## tetragonal Li2CuTaTe4 in P-42m
r2SCAN results
elastic stiffness constant C44: 5.16 GPa
maximum zone-centre phonon frequency ω_max of the modelled cell: 355.5 cm⁻¹
Poisson's ratio from the Hill-averaged bulk and shear moduli: 0.272
longitudinal wave velocity of the polycrystalline aggregate: 2.077 km/s
transverse acoustic velocity v_T in polycrystalline form: 1.162 km/s
Debye characteristic temperature from elastic data: 120.5 K

## Hg4AgPd4 in I4/mmm
MACE-MPA-0 (machine-learned potential) results
elastic stiffness constant C44: 33.51 GPa
maximum zone-centre phonon frequency ω_max of the modelled cell: 146.1 cm⁻¹
Poisson's ratio from the Hill-averaged bulk and shear moduli: 0.378
longitudinal wave velocity of the polycrystalline aggregate: 3.013 km/s
transverse acoustic velocity v_T in polycrystalline form: 1.335 km/s
Debye characteristic temperature from elastic data: 169.8 K